DFT results

When EuCN2 (europium carbodiimide) (space group R-3m) is calculated with r2SCAN+U, with Eu²⁺ and U = 5 eV, the lowest-lying empty 4f level position calculated with r2SCAN + Hubbard U is 12.0 eV and the r2SCAN+U energy of the highest occupied 4f state is 1.5 eV.

We ran r2SCAN+U, with Eu²⁺ and U = 5 eV on EuKCl3 (space group Cmcm) and found that its lowest-lying empty 4f level position calculated with r2SCAN + Hubbard U is 12.2 eV and its r2SCAN+U energy of the highest occupied 4f state is 1.6 eV.

When CuNi4Eu (space group P6/mmm) is calculated with r2SCAN+U, with Eu²⁺ and U = 5 eV, the lowest-lying empty 4f level position calculated with r2SCAN + Hubbard U is 8.8 eV and the r2SCAN+U energy of the highest occupied 4f state is -0.7 eV.

When TaYEu2O6 (space group R-3) is calculated with r2SCAN+U, with Eu²⁺ and U = 5 eV, the lowest-lying empty 4f level position calculated with r2SCAN + Hubbard U is 12.9 eV and the r2SCAN+U energy of the highest occupied 4f state is 2.1 eV.